With DFT (r2SCAN), we obtain for AgCu2I4 [P-42m] (ε_biax = +2.4% in the (001) plane, all other strains zero) a mean distance to the nearest neighbour of 2.647 Å, a shortest distance from Ag to its first shell of neighbours of 2.824 Å and a longest distance from Ag to its first shell of neighbours of 2.824 Å.
Calculations on LaCo2Ge2 [I4/mmm] (on the lattice of LaAu2Ge2) with DFT (PBEsol) yield a mean distance to the nearest neighbour of 2.627 Å and a mean distance from the Co site to its 4 nearest neighbours of 2.428 Å.
With r2SCAN+rVV10, we obtain for 1T-MnSe2 (ε_biax = +2.25% in the (0001) plane, all other strains zero) a mean distance to the nearest neighbour of 2.509 Å, a shortest distance from Se to its first shell of neighbours of 2.509 Å and a longest distance from Se to its first shell of neighbours of 2.509 Å.
Calculations on Cd2Si2PSbAs2 [C2] (uniaxial ε_[010] = +2%, ε⊥ = 0) with hybrid DFT (HSE06) yield a mean distance to the nearest neighbour of 2.419 Å, a shortest distance from Cd to its first shell of neighbours of 2.585 Å and a longest distance from Cd to its first shell of neighbours of 2.819 Å.